Relaxed structures from a DFT study of Mn on Al's site in Ga3AlP4 (P-43m)

They can include metastable forms and reference structures, such as a clean host or a free molecule. Learned potentials proposed many of the starting structures, and made any amorphous part.

A periodic cell (Al5Ga18MnP24, net moment 4 μB), relaxed in HSE06:
48
Lattice="-5.4595 -5.4595 5.4595 -5.4595 5.4595 5.4595 -5.4595 0 -10.9189" pbc="T T T"
P -6.843 1.371 -6.822
Ga -8.196 -2.763 -5.455
Al -5.481 -0.003 -5.473
Ga -8.19 2.768 -5.467
P -6.838 -1.369 -4.102
P -9.56 1.393 -4.108
P -4.126 1.374 -4.124
P -9.513 -4.143 -4.039
Ga -13.591 -0.004 -2.78
Ga -2.779 -0.004 -2.781
Ga -10.911 -2.755 -2.732
Ga -5.465 -2.728 -2.734
Ga -8.202 0.008 -2.744
Ga -10.912 2.766 -2.735
P -9.557 -1.362 -1.369
P -4.109 -1.356 -1.375
P -12.274 1.372 -1.381
P -6.828 1.361 -1.372
P -9.546 4.102 -1.355
P -6.796 -4.084 -1.336
Ga -8.191 -2.723 -0.001
Al -10.914 0.01 -0.003
Al -5.469 0.003 0
Mn -0.001 0 0
Ga -8.188 2.722 -0.001
P -12.271 -1.355 1.368
P -6.824 -1.367 1.372
P -1.417 -1.309 1.417
P -9.549 1.362 1.371
P -4.111 1.369 1.371
P -6.83 4.103 1.354
Ga -5.469 -2.761 2.734
Ga -10.917 -2.725 2.731
Ga -8.179 0.008 2.743
Ga -5.458 2.765 2.728
Ga -13.6 -0.005 2.777
Ga -2.79 0.007 2.777
P -6.879 -4.143 4.049
P -9.548 -1.363 4.101
P -4.125 -1.395 4.122
P -6.815 1.394 4.102
Ga -8.19 -2.756 5.45
Al -10.899 0.004 5.473
Al -5.46 0.012 5.458
Ga -8.185 2.769 5.456
P -6.793 -1.394 6.792
P -9.53 1.375 6.824
P -9.507 -1.314 9.505

A periodic cell (Al5Ga18MnP24, charge -1, net moment 5 μB), relaxed in HSE06:
48
Lattice="-5.4595 -5.4595 5.4595 -5.4595 5.4595 5.4595 -5.4595 0 -10.9189" pbc="T T T"
P -6.812 1.348 -6.845
Al -5.451 0.004 -5.481
Ga -8.184 2.719 -5.495
Ga -8.189 -2.721 -5.437
P -9.521 -4.056 -4.059
P -6.806 -1.34 -4.098
P -9.558 1.377 -4.1
Ga -10.897 -2.72 -2.729
Ga -5.459 -2.717 -2.724
Ga -13.646 -0.033 -2.727
Ga -8.196 0.009 -2.738
Ga -2.732 0.029 -2.737
Ga -10.952 2.716 -2.721
P -4.08 -1.366 -1.369
P -6.825 1.373 -1.375
P -9.552 4.089 -1.377
P -6.813 -4.086 -1.346
P -9.56 -1.336 -1.347
P -12.296 1.347 -1.342
Ga -8.19 -2.712 -0.002
Al -10.93 0.006 0.023
Al -5.451 0.006 -0.025
Ga -8.19 2.736 -0.002
P -9.567 -4.085 1.344
P -6.821 -1.335 1.345
P -4.084 1.347 1.34
P -12.3 -1.366 1.366
P -9.555 1.373 1.372
P -6.829 4.088 1.375
Ga -10.921 -2.717 2.721
Ga -5.482 -2.719 2.726
Ga -13.648 0.029 2.734
Ga -8.184 0.009 2.736
Ga -2.734 -0.033 2.724
Ga -5.428 2.717 2.718
P -6.856 -4.057 4.056
P -4.108 -1.366 4.107
P -9.574 -1.341 4.096
P -6.821 1.377 4.097
P -4.071 4.059 4.066
Ga -8.19 -2.722 5.433
Mn -5.462 -5.453 5.461
Al -10.931 0.003 5.48
Al -5.461 0.003 5.459
Ga -8.197 2.718 5.492
P -6.813 -1.367 6.81
P -9.569 1.347 6.843
P -6.852 4.055 6.853

A periodic cell (Al5Ga18MnP24, charge -2, net moment 4 μB), relaxed in HSE06:
48
Lattice="-5.4595 -5.4595 5.4595 -5.4595 5.4595 5.4595 -5.4595 0 -10.9189" pbc="T T T"
P -6.816 1.35 -6.849
Al -5.459 0.008 -5.486
Ga -8.182 2.727 -5.495
Ga -8.187 -2.717 -5.435
P -9.521 -4.062 -4.061
P -6.804 -1.341 -4.094
P -9.558 1.376 -4.102
P -12.306 4.065 -4.07
Ga -10.895 -2.716 -2.729
Ga -5.462 -2.73 -2.722
Ga -13.647 -0.043 -2.725
Ga -8.198 0.015 -2.74
Ga -2.729 0.029 -2.737
Ga -10.948 2.724 -2.72
Ga -5.462 2.729 -2.737
P -4.085 -1.367 -1.372
P -6.823 1.371 -1.368
P -9.549 4.089 -1.37
P -6.811 -4.087 -1.339
P -9.555 -1.339 -1.345
P -12.296 1.349 -1.346
Ga -8.191 -2.726 0
Al -10.936 0.006 0.014
Al -5.445 0.006 -0.016
Ga -8.192 2.722 -0.001
P -9.573 -4.087 1.342
P -6.825 -1.337 1.343
P -4.082 1.35 1.342
P -12.294 -1.368 1.369
P -9.561 1.371 1.371
P -6.831 4.088 1.367
Ga -5.481 -2.715 2.723
Ga -13.649 0.029 2.733
Ga -8.183 0.015 2.737
Ga -2.734 -0.042 2.722
Ga -5.429 2.726 2.717
P -6.853 -4.062 4.054
P -4.108 -1.363 4.108
P -9.577 -1.341 4.091
P -6.82 1.376 4.097
P -4.08 4.071 4.074
Ga -8.19 -2.718 5.428
Mn -5.465 -5.446 5.463
Al -10.922 0.007 5.486
Al -5.462 -0.002 5.459
Ga -8.197 2.725 5.489
P -6.814 -1.364 6.81
P -9.562 1.348 6.844

A periodic cell (Al5Ga18MnP24, charge +4), relaxed in HSE06 with forces of up to 0.12 eV/Å left:
48
Lattice="-5.4595 -5.4595 5.4595 -5.4595 5.4595 5.4595 -5.4595 0 -10.9189" pbc="T T T"
P -6.682 -1.225 -9.663
Ga -8.202 0.066 -8.167
P -6.826 1.39 -6.808
Ga -8.169 -2.717 -5.501
Al -5.478 -0.002 -5.419
Ga -8.173 2.709 -5.385
P -9.66 -4.158 -4.204
P -6.837 -1.384 -4.079
P -9.562 1.34 -4.101
Ga -10.965 -2.727 -2.736
Ga -8.177 -0.028 -2.711
Ga -2.766 -0.029 -2.746
Ga -10.834 2.692 -2.7
Ga -5.477 2.713 -2.731
P -9.54 -1.404 -1.39
P -12.276 1.378 -1.372
P -6.832 1.367 -1.353
P -9.57 4.14 -1.356
P -4.097 -1.329 -1.335
Ga -8.184 -2.766 -0.007
Al -10.876 -0.008 -0.027
Al -5.498 -0.017 0.036
Ga -8.192 2.71 0.005
P -12.268 -1.331 1.341
P -9.551 -4.079 1.381
P -6.849 -1.407 1.381
P -9.545 1.362 1.366
P -4.113 1.397 1.383
P -6.819 4.154 1.352
Ga -5.412 -2.726 2.721
Ga -13.638 -0.03 2.722
Ga -8.194 -0.019 2.719
Ga -10.911 2.718 2.72
Ga -5.548 2.713 2.701
P -9.549 -1.382 4.08
P -4.076 -1.365 4.075
P -6.82 1.35 4.097
P -12.287 1.367 4.056
P -6.721 -4.167 4.212
Al -10.901 0.012 5.417
Al -5.461 -0.013 5.444
Ga -8.2 2.706 5.385
Mn -5.464 -5.438 5.466
Ga -8.22 -2.725 5.488
P -6.845 -1.359 6.832
P -9.546 1.394 6.809
Ga -8.166 0.069 8.154
P -9.69 -1.215 9.688

A periodic cell (Al5Ga18MnP24, charge -4, net moment 2 μB), relaxed in HSE06:
48
Lattice="-5.4595 -5.4595 5.4595 -5.4595 5.4595 5.4595 -5.4595 0 -10.9189" pbc="T T T"
P -6.821 1.339 -6.855
Mn -10.919 -5.454 -5.457
Al -5.452 0.012 -5.49
Ga -8.193 2.73 -5.512
Ga -8.208 -2.744 -5.424
P -9.541 -4.111 -4.086
P -6.81 -1.334 -4.106
P -9.568 1.382 -4.105
Ga -10.869 -2.748 -2.742
Ga -5.467 -2.712 -2.722
Ga -13.642 -0.056 -2.725
Ga -8.199 0.02 -2.745
Ga -2.729 0.04 -2.724
Ga -10.981 2.739 -2.739
P -15.002 -1.355 -1.364
P -4.086 -1.361 -1.362
P -6.819 1.378 -1.378
P -9.557 4.095 -1.378
P -6.811 -4.089 -1.339
P -9.563 -1.324 -1.35
P -12.297 1.342 -1.344
Ga -8.189 -2.705 -0.004
Al -10.931 0.01 0.023
Al -5.453 0.012 -0.022
Ga -8.188 2.744 -0.003
P -9.564 -4.087 1.336
P -6.821 -1.323 1.345
P -4.09 1.347 1.345
P -12.296 -1.363 1.363
P -1.369 -1.349 1.356
P -9.56 1.379 1.371
P -6.825 4.095 1.377
Ga -10.91 -2.713 2.717
Ga -5.518 -2.748 2.743
Ga -2.741 -0.06 2.713
Ga -13.649 0.037 2.729
Ga -8.181 0.022 2.739
Ga -5.406 2.739 2.739
P -6.828 -4.125 4.097
P -4.119 -1.38 4.11
P -9.568 -1.334 4.101
P -6.818 1.386 4.107
Ga -8.173 -2.751 5.413
Al -10.924 0.008 5.488
Al -5.461 -0.008 5.458
Ga -8.191 2.738 5.516
P -6.801 -1.383 6.803
P -9.563 1.34 6.854

A periodic cell (Al5Ga18MnP24, charge -3, net moment 3 μB), relaxed in HSE06:
48
Lattice="-5.4595 -5.4595 5.4595 -5.4595 5.4595 5.4595 -5.4595 0 -10.9189" pbc="T T T"
P -6.816 1.35 -6.841
Al -5.456 0.005 -5.477
Ga -8.188 2.726 -5.494
Ga -8.193 -2.731 -5.438
P -9.522 -4.072 -4.062
P -6.811 -1.34 -4.099
P -9.56 1.375 -4.1
Ga -10.896 -2.729 -2.735
Ga -5.461 -2.714 -2.725
Ga -13.639 -0.033 -2.734
Ga -8.196 0.01 -2.737
Ga -2.735 0.026 -2.742
Ga -10.949 2.723 -2.724
P -4.086 -1.361 -1.366
P -6.824 1.375 -1.371
P -9.555 4.097 -1.372
P -6.809 -4.085 -1.342
P -9.562 -1.337 -1.349
P -12.291 1.345 -1.345
Ga -8.19 -2.71 -0.001
Al -10.926 0.005 0.021
Al -5.456 0.005 -0.022
Mn -0.007 -0.006 0.005
Ga -8.191 2.74 -0.002
P -9.572 -4.084 1.341
P -6.818 -1.338 1.348
P -4.089 1.348 1.343
P -12.294 -1.363 1.364
P -1.398 -1.392 1.398
P -9.557 1.375 1.371
P -6.827 4.094 1.37
Ga -10.919 -2.715 2.722
Ga -5.48 -2.729 2.731
Ga -13.642 0.026 2.736
Ga -8.184 0.009 2.734
Ga -2.74 -0.031 2.73
Ga -5.429 2.725 2.723
P -6.854 -4.072 4.057
P -4.113 -1.368 4.113
P -9.572 -1.34 4.098
P -6.821 1.375 4.096
Ga -8.186 -2.73 5.43
Al -10.927 0.004 5.477
Al -5.461 0.002 5.458
Ga -8.194 2.723 5.488
P -6.807 -1.37 6.803
P -9.564 1.347 6.839
P -9.527 -1.384 9.523

A periodic cell (Al5Ga18MnP24, charge +4, net moment 2 μB), relaxed in HSE06:
48
Lattice="-5.4595 -5.4595 5.4595 -5.4595 5.4595 5.4595 -5.4595 0 -10.9189" pbc="T T T"
Mn -5.467 0.003 -10.908
P -9.545 -1.343 -6.831
P -6.834 1.39 -6.816
Ga -8.172 -2.715 -5.513
Al -5.466 0.007 -5.453
Ga -8.185 2.728 -5.417
P -9.536 -4.079 -4.084
P -6.835 -1.37 -4.088
P -9.555 1.359 -4.097
P -4.096 1.369 -4.08
Ga -10.957 -2.721 -2.728
Ga -8.181 -0.005 -2.746
Ga -2.739 -0.036 -2.742
Ga -10.859 2.729 -2.728
P -6.833 -4.093 -1.371
P -9.552 -1.377 -1.371
P -4.123 -1.354 -1.362
P -12.277 1.389 -1.383
P -6.838 1.36 -1.349
P -9.562 4.113 -1.347
Ga -8.173 -2.739 -0.011
Al -10.908 -0.001 -0.02
Al -5.462 0.001 0.014
Ga -8.187 2.73 -0.007
P -12.269 -1.358 1.372
P -6.84 -1.378 1.381
P -1.393 -1.379 1.381
P -9.564 1.36 1.371
P -4.108 1.393 1.383
P -6.835 4.11 1.351
Ga -10.906 -2.732 2.72
Ga -5.406 -2.721 2.718
Ga -13.631 -0.035 2.737
Ga -8.188 -0.009 2.721
Ga -2.741 0.038 2.74
Ga -10.92 2.725 2.714
Ga -5.521 2.731 2.723
P -6.835 -4.081 4.082
P -9.55 -1.376 4.104
P -6.831 1.356 4.097
Al -10.912 0.001 5.443
Ga -8.198 2.726 5.401
Ga -8.198 -2.723 5.501
Al -5.463 -0.005 5.458
P -6.832 -1.349 6.829
P -9.545 1.384 6.815
Ga -8.177 0.034 8.173
P -9.545 -1.363 9.544

A periodic cell (Al5Ga18MnP24, charge -4, net moment 4 μB), relaxed in HSE06:
48
Lattice="-5.4595 -5.4595 5.4595 -5.4595 5.4595 5.4595 -5.4595 0 -10.9189" pbc="T T T"
P -6.815 1.348 -6.844
Al -10.917 0.01 -5.459
Al -5.448 -0.001 -5.482
Ga -8.192 2.72 -5.498
Ga -8.193 -2.731 -5.44
P -9.523 -4.071 -4.063
P -6.808 -1.332 -4.107
P -9.562 1.376 -4.1
Ga -10.896 -2.727 -2.735
Ga -5.462 -2.699 -2.726
Ga -13.632 -0.03 -2.732
Ga -8.196 -0.004 -2.737
Ga -2.742 0.031 -2.748
Ga -10.955 2.715 -2.726
P -4.08 -1.36 -1.369
P -6.832 1.38 -1.38
P -9.555 4.099 -1.381
P -6.802 -4.085 -1.34
P -9.569 -1.33 -1.343
P -12.288 1.339 -1.338
Ga -8.189 -2.697 -0.002
Al -10.922 0 0.039
Al -5.464 0.005 -0.041
Mn -0.004 -0.001 0.005
Ga -8.19 2.76 -0.002
P -9.575 -4.085 1.336
P -6.814 -1.333 1.343
P -4.091 1.338 1.337
P -12.304 -1.36 1.367
P -9.546 1.378 1.377
P -6.827 4.096 1.38
Ga -10.916 -2.698 2.722
Ga -5.481 -2.735 2.731
Ga -13.637 0.026 2.742
Ga -8.184 0.002 2.736
Ga -2.74 -0.028 2.731
Ga -5.423 2.708 2.722
P -6.853 -4.072 4.061
P -4.115 -1.371 4.114
P -9.575 -1.337 4.108
P -6.817 1.378 4.102
Ga -8.186 -2.739 5.434
Al -10.937 0.002 5.48
Ga -8.197 2.708 5.493
P -6.802 -1.373 6.799
P -9.568 1.343 6.847
P -6.856 4.062 6.851
P -9.531 -1.388 9.522

A periodic cell (Al5Ga18MnP24, charge +2, net moment 2 μB), relaxed in DD-RSH-CAM:
48
Lattice="-5.4595 -5.4595 5.4595 -5.4595 5.4595 5.4595 -5.4595 0 -10.9189" pbc="T T T"
P -6.813 1.36 -6.817
Ga -8.157 -2.699 -5.494
Al -5.457 0 -5.445
Ga -8.169 2.719 -5.419
P -6.816 -1.36 -4.088
P -9.553 1.354 -4.1
P -9.486 -4.036 -4.034
Ga -2.76 -0.036 -2.76
Ga -10.948 -2.703 -2.708
Ga -8.178 0.003 -2.729
Ga -10.862 2.723 -2.714
Ga -5.469 2.721 -2.726
P -6.815 -4.084 -1.364
P -14.953 -1.415 -1.421
P -9.539 -1.358 -1.363
P -4.118 -1.349 -1.358
P -12.275 1.366 -1.365
P -6.82 1.361 -1.355
P -9.557 4.112 -1.345
Ga -8.188 -2.737 -0.003
Al -10.905 0.001 -0.006
Al -5.478 0.001 0.004
Mn -0.007 0.006 0.007
Ga -8.19 2.721 -0.003
P -6.822 4.111 1.342
P -9.563 -4.083 1.358
P -12.262 -1.35 1.355
P -6.839 -1.36 1.363
P -1.439 -1.428 1.43
P -9.557 1.36 1.353
P -4.107 1.366 1.363
Ga -5.43 -2.704 2.705
Ga -8.201 0 2.727
Ga -10.911 2.722 2.721
Ga -5.516 2.725 2.711
Ga -13.618 -0.037 2.754
Ga -2.757 0.036 2.752
P -6.894 -4.037 4.032
P -9.566 -1.361 4.085
P -4.106 -1.358 4.104
P -6.825 1.354 4.096
Al -10.921 0 5.443
Ga -8.211 2.718 5.412
Ga -8.221 -2.699 5.489
Al -5.461 0.012 5.459
P -6.816 -1.356 6.815
P -9.567 1.36 6.818
Ga -8.164 0.038 8.165

A periodic cell (Al5Ga18MnP24, charge +1, net moment 3 μB), relaxed in DD-RSH-CAM:
48
Lattice="-5.4595 -5.4595 5.4595 -5.4595 5.4595 5.4595 -5.4595 0 -10.9189" pbc="T T T"
P -6.804 1.344 -6.826
Ga -8.153 -2.709 -5.502
Al -5.445 -0.007 -5.466
Ga -8.159 2.724 -5.472
P -6.812 -1.357 -4.105
P -9.549 1.378 -4.115
P -4.106 1.366 -4.1
P -9.47 -4.034 -4.042
Ga -13.605 -0.002 -2.766
Ga -10.941 -2.722 -2.727
Ga -8.188 0.008 -2.745
Ga -2.762 -0.032 -2.744
Ga -10.896 2.744 -2.746
Ga -5.463 2.728 -2.725
P -6.822 -4.088 -1.364
P -14.924 -1.364 -1.405
P -9.546 -1.357 -1.368
P -4.12 -1.368 -1.358
P -12.265 1.362 -1.381
P -6.82 1.354 -1.359
P -9.55 4.095 -1.362
Ga -8.194 -2.733 0
Al -10.909 0.006 -0.005
Al -5.471 -0.003 0.004
Ga -8.185 2.721 0
P -12.26 -1.366 1.349
P -6.834 -1.364 1.372
P -1.463 -1.369 1.422
P -9.554 1.358 1.358
P -4.119 1.361 1.368
P -6.823 4.099 1.367
Ga -5.443 -2.732 2.731
Ga -13.615 -0.041 2.74
Ga -8.192 0.008 2.744
Ga -10.918 2.725 2.72
Ga -5.463 2.749 2.742
Ga -2.778 0.017 2.763
P -6.922 -4.04 4.065
P -4.126 -1.361 4.119
P -9.58 -1.344 4.103
P -6.822 1.381 4.104
Ga -8.238 -2.698 5.487
Al -10.94 0.004 5.465
Al -5.462 0.023 5.459
Ga -8.214 2.725 5.454
Mn -5.459 5.438 5.455
P -6.797 -1.361 6.791
P -9.569 1.348 6.829

A periodic cell (Al5Ga18MnP24, net moment 4 μB), relaxed in DD-RSH-CAM:
48
Lattice="-5.4595 -5.4595 5.4595 -5.4595 5.4595 5.4595 -5.4595 0 -10.9189" pbc="T T T"
P -6.832 1.358 -6.822
Ga -8.192 -2.75 -5.461
Al -5.475 -0.001 -5.475
Ga -8.179 2.754 -5.467
P -6.825 -1.365 -4.11
P -9.561 1.384 -4.111
P -4.122 1.366 -4.129
P -9.494 -4.096 -4.015
Ga -13.595 -0.006 -2.766
Ga -2.77 -0.001 -2.779
Ga -10.915 -2.739 -2.724
Ga -5.468 -2.728 -2.728
Ga -8.196 0.007 -2.749
Ga -10.907 2.749 -2.724
P -14.946 -1.363 -1.431
P -4.111 -1.352 -1.375
P -9.56 -1.347 -1.364
P -12.263 1.359 -1.36
P -6.822 1.362 -1.377
P -6.804 -4.088 -1.331
P -9.549 4.099 -1.346
Ga -8.195 -2.717 -0.001
Al -10.907 0.006 0.013
Al -5.474 0 -0.012
Ga -8.184 2.72 0
P -6.823 4.104 1.349
P -12.273 -1.35 1.37
P -6.822 -1.355 1.365
P -1.442 -1.364 1.438
P -9.554 1.366 1.374
P -4.12 1.358 1.35
Ga -10.913 -2.723 2.724
Ga -5.466 -2.747 2.727
Ga -8.184 0.007 2.745
Ga -5.456 2.752 2.719
Ga -13.609 -0.002 2.777
Ga -2.787 0.01 2.764
P -6.901 -4.096 4.028
P -9.561 -1.355 4.107
P -4.127 -1.377 4.122
P -6.812 1.384 4.102
Ga -8.198 2.751 5.448
Mn -5.46 -5.459 5.458
Ga -8.197 -2.741 5.452
Al -10.908 0.009 5.472
Al -5.461 0.012 5.46
P -6.794 -1.378 6.792
P -9.541 1.361 6.825

A periodic cell (Al5Ga18MnP24, charge -1, net moment 5 μB), relaxed in DD-RSH-CAM:
48
Lattice="-5.4595 -5.4595 5.4595 -5.4595 5.4595 5.4595 -5.4595 0 -10.9189" pbc="T T T"
P -6.806 1.343 -6.846
Al -5.448 0.002 -5.485
Ga -8.176 2.711 -5.494
Ga -8.181 -2.712 -5.435
P -6.798 -1.333 -4.098
P -9.56 1.374 -4.101
P -9.502 -4.038 -4.04
Ga -10.895 -2.711 -2.721
Ga -5.459 -2.717 -2.724
Ga -13.639 -0.034 -2.734
Ga -8.196 0.009 -2.738
Ga -2.74 0.029 -2.746
Ga -10.952 2.708 -2.713
P -4.081 -1.365 -1.369
P -6.823 1.37 -1.373
P -9.552 4.089 -1.375
P -6.806 -4.086 -1.338
P -9.56 -1.327 -1.338
P -12.295 1.341 -1.334
Ga -8.19 -2.711 -0.002
Al -10.931 0.006 0.028
Al -5.449 0.006 -0.03
Ga -8.191 2.734 -0.002
P -9.574 -4.085 1.337
P -6.82 -1.326 1.336
P -4.085 1.341 1.332
P -12.298 -1.365 1.366
P -9.557 1.371 1.37
P -6.829 4.088 1.373
Ga -10.922 -2.717 2.721
Ga -5.484 -2.71 2.717
Ga -13.639 0.029 2.743
Ga -8.185 0.009 2.735
Ga -2.742 -0.034 2.731
Ga -5.428 2.709 2.711
P -6.876 -4.038 4.037
P -4.053 4.04 4.048
P -4.115 -1.365 4.113
P -9.582 -1.333 4.096
P -6.82 1.374 4.098
Ga -8.198 -2.713 5.431
Mn -5.462 -5.451 5.461
Al -10.933 0.001 5.483
Al -5.461 0.007 5.459
Ga -8.205 2.71 5.491
P -6.807 -1.366 6.804
P -9.575 1.342 6.843
P -6.87 4.036 6.871

A periodic cell (Al5Ga18MnP24, charge -2, net moment 4 μB), relaxed in DD-RSH-CAM:
48
Lattice="-5.4595 -5.4595 5.4595 -5.4595 5.4595 5.4595 -5.4595 0 -10.9189" pbc="T T T"
P -6.81 1.344 -6.838
Al -5.456 0.008 -5.484
Ga -8.181 2.721 -5.491
Ga -8.183 -2.713 -5.442
P -6.802 -1.339 -4.103
P -9.561 1.369 -4.101
P -4.115 1.369 -4.123
P -9.499 -4.043 -4.04
Ga -10.902 -2.713 -2.725
Ga -5.464 -2.732 -2.723
Ga -13.639 -0.034 -2.729
Ga -8.197 0.012 -2.741
Ga -2.736 0.025 -2.744
Ga -10.946 2.721 -2.717
Ga -5.459 2.727 -2.737
P -4.091 -1.366 -1.365
P -6.821 1.37 -1.369
P -9.555 4.09 -1.365
P -6.809 -4.09 -1.333
P -9.564 -1.336 -1.345
P -12.281 1.343 -1.336
Ga -8.191 -2.724 0
Al -10.93 0.005 0.022
Al -5.452 0.006 -0.022
Ga -8.192 2.719 -0.001
P -6.816 -1.335 1.342
P -4.095 1.345 1.333
P -12.29 -1.369 1.363
P -1.41 -1.41 1.409
P -9.564 1.369 1.371
P -6.824 4.089 1.362
Ga -5.475 -2.711 2.719
Ga -13.642 0.026 2.74
Ga -8.183 0.012 2.737
Ga -2.742 -0.035 2.726
Ga -5.432 2.723 2.715
P -6.876 -4.043 4.033
P -4.114 -1.351 4.113
P -9.577 -1.339 4.1
P -6.817 1.369 4.097
P -4.057 4.055 4.053
Ga -8.194 -2.713 5.435
Mn -5.464 -5.444 5.462
Al -10.924 0.006 5.482
Al -5.462 0 5.459
Ga -8.199 2.72 5.484
P -6.809 -1.351 6.807
P -9.568 1.343 6.833

A periodic cell (Al5Ga18MnP24, charge +4), relaxed in DD-RSH-CAM:
48
Lattice="-5.4595 -5.4595 5.4595 -5.4595 5.4595 5.4595 -5.4595 0 -10.9189" pbc="T T T"
P -9.553 -1.337 -6.823
P -6.834 1.396 -6.81
Ga -8.195 -2.734 -5.5
Al -10.914 0.017 -5.452
Al -5.471 -0.004 -5.425
Ga -8.187 2.729 -5.406
P -9.658 -4.165 -4.2
P -6.849 -1.38 -4.094
P -12.28 -1.337 -4.089
P -9.552 1.364 -4.099
P -4.082 1.356 -4.062
Ga -10.957 -2.741 -2.736
Ga -13.64 0.018 -2.734
Ga -8.198 -0.004 -2.736
Ga -2.705 -0.014 -2.695
Ga -10.85 2.732 -2.734
Ga -5.454 2.719 -2.717
P -9.546 -1.39 -1.386
P -4.113 -1.347 -1.361
P -12.276 1.405 -1.386
P -6.836 1.362 -1.365
P -9.563 4.138 -1.357
Ga -8.194 -2.766 -0.008
Al -10.898 -0.017 -0.026
Al -5.486 -0.006 0.011
Ga -8.19 2.726 -0.003
P -1.292 -1.245 1.273
P -6.832 -1.394 1.379
P -12.268 -1.342 1.357
P -9.543 1.359 1.356
P -4.104 1.398 1.375
P -6.821 4.131 1.357
Ga -5.419 -2.733 2.738
Ga -13.661 -0.029 2.704
Ga -8.194 -0.022 2.725
Ga -2.738 0.025 2.732
Ga -10.925 2.71 2.714
Ga -5.526 2.73 2.73
P -9.537 -1.375 4.1
P -6.822 1.348 4.093
P -12.302 1.356 4.062
P -6.722 -4.155 4.201
Al -10.917 -0.006 5.431
Ga -8.184 2.725 5.395
Ga -8.183 -2.719 5.502
Mn -5.465 5.45 5.456
P -9.546 1.393 6.815
P -9.648 -1.249 9.645

A periodic cell (Al5Ga18MnP24, charge +4, net moment 2 μB), relaxed in DD-RSH-CAM with forces of up to 0.10 eV/Å left:
48
Lattice="-5.4595 -5.4595 5.4595 -5.4595 5.4595 5.4595 -5.4595 0 -10.9189" pbc="T T T"
Mn -5.464 0.002 -10.9
P -9.554 -1.334 -6.821
P -6.822 1.392 -6.813
Ga -8.16 -2.709 -5.513
Al -5.464 0 -5.462
Ga -8.182 2.721 -5.413
P -6.814 -1.357 -4.092
P -9.559 1.354 -4.099
P -9.472 -4.025 -4.03
Ga -2.757 -0.034 -2.756
Ga -10.957 -2.715 -2.724
Ga -13.628 0.038 -2.745
Ga -8.188 -0.019 -2.743
Ga -10.858 2.724 -2.721
Ga -5.459 2.708 -2.723
P -6.814 -4.085 -1.361
P -9.546 -1.359 -1.363
P -4.123 -1.349 -1.366
P -12.255 1.383 -1.361
P -6.838 1.361 -1.363
P -9.553 4.121 -1.343
Ga -8.187 -2.751 -0.008
Al -10.907 -0.013 0.004
Al -5.474 -0.014 0
Ga -8.191 2.713 -0.003
P -6.835 4.121 1.339
P -9.567 -4.083 1.36
P -12.259 -1.352 1.37
P -6.841 -1.367 1.368
P -1.445 -1.424 1.431
P -9.547 1.364 1.367
P -4.123 1.386 1.358
Ga -5.413 -2.717 2.719
Ga -13.62 -0.035 2.749
Ga -8.192 -0.019 2.736
Ga -2.75 0.039 2.741
Ga -10.92 2.709 2.718
Ga -5.521 2.727 2.712
P -6.895 -4.035 4.03
P -9.565 -1.36 4.094
P -6.822 1.356 4.094
Ga -8.204 2.714 5.404
Ga -8.208 -2.715 5.499
Al -10.916 -0.009 5.455
Al -5.464 -0.002 5.458
P -6.825 -1.336 6.822
P -9.561 1.386 6.811
P -9.496 -1.406 9.493

A periodic cell (Al5Ga18MnP24, charge -4, net moment 2 μB), relaxed in DD-RSH-CAM:
48
Lattice="-5.4595 -5.4595 5.4595 -5.4595 5.4595 5.4595 -5.4595 0 -10.9189" pbc="T T T"
Mn -5.477 -0.014 -10.896
P -6.807 1.335 -6.841
Al -5.444 0.009 -5.483
Ga -8.184 2.716 -5.501
Ga -8.178 -2.709 -5.436
P -9.504 -4.05 -4.051
P -6.785 -1.328 -4.097
P -9.572 1.372 -4.114
Ga -2.734 0.033 -2.754
Ga -10.898 -2.721 -2.73
Ga -5.452 -2.717 -2.723
Ga -13.626 -0.03 -2.735
Ga -8.196 0.011 -2.747
Ga -10.946 2.717 -2.717
P -4.087 -1.351 -1.36
P -6.825 1.364 -1.369
P -9.556 4.104 -1.367
P -9.567 -1.33 -1.345
P -12.289 1.339 -1.329
Ga -8.189 -2.705 -0.009
Al -10.933 0 0.027
Al -5.467 0.003 -0.026
Ga -8.187 2.737 -0.002
P -9.576 -4.084 1.33
P -6.824 -1.33 1.344
P -4.093 1.338 1.329
P -12.309 -1.357 1.357
P -1.426 -1.418 1.419
P -9.561 1.361 1.367
P -6.818 4.092 1.37
Ga -10.928 -2.713 2.714
Ga -5.477 -2.718 2.722
Ga -13.639 0.037 2.741
Ga -8.184 0.011 2.74
Ga -2.752 -0.031 2.73
Ga -5.423 2.717 2.72
P -6.862 -4.062 4.047
P -4.122 -1.36 4.123
P -9.585 -1.336 4.1
P -12.256 1.368 4.127
P -6.809 1.37 4.109
Ga -8.188 -2.723 5.423
Al -10.925 0.001 5.484
Al -5.461 -0.001 5.46
Ga -8.205 2.717 5.484
P -6.803 -1.368 6.795
P -9.571 1.335 6.838
P -9.513 -1.397 9.513

A periodic cell (Al5Ga18MnP24, charge -3, net moment 3 μB), relaxed in DD-RSH-CAM:
48
Lattice="-5.4595 -5.4595 5.4595 -5.4595 5.4595 5.4595 -5.4595 0 -10.9189" pbc="T T T"
P -6.811 1.343 -6.841
Al -5.451 0.002 -5.486
Ga -8.181 2.718 -5.493
Ga -8.184 -2.721 -5.439
P -6.802 -1.331 -4.106
P -9.562 1.374 -4.102
P -4.119 1.371 -4.13
P -9.504 -4.047 -4.043
Ga -10.897 -2.718 -2.725
Ga -5.466 -2.716 -2.725
Ga -13.629 -0.032 -2.739
Ga -8.198 0.006 -2.738
Ga -2.743 0.031 -2.75
Ga -10.948 2.713 -2.715
P -4.084 -1.364 -1.37
P -6.825 1.373 -1.375
P -9.553 4.095 -1.374
P -6.802 -4.09 -1.332
P -9.567 -1.33 -1.337
P -12.285 1.337 -1.333
Ga -8.189 -2.712 -0.001
Al -10.925 0.005 0.035
Al -5.455 0.004 -0.037
Mn -0.006 0 0.005
Ga -8.192 2.736 -0.003
P -6.812 -1.328 1.337
P -4.095 1.338 1.331
P -12.294 -1.364 1.366
P -1.416 -1.413 1.418
P -9.555 1.374 1.376
P -6.829 4.091 1.373
Ga -10.915 -2.717 2.722
Ga -5.48 -2.718 2.72
Ga -13.635 0.029 2.744
Ga -8.182 0.004 2.737
Ga -2.751 -0.031 2.735
Ga -5.428 2.716 2.714
P -6.873 -4.048 4.039
P -4.121 -1.364 4.12
P -9.582 -1.332 4.105
P -6.818 1.375 4.098
Ga -8.195 -2.721 5.431
Al -10.932 0.001 5.487
Al -5.461 0.008 5.457
Ga -8.201 2.715 5.487
P -6.799 -1.365 6.795
P -9.57 1.341 6.839
P -9.509 -1.404 9.505
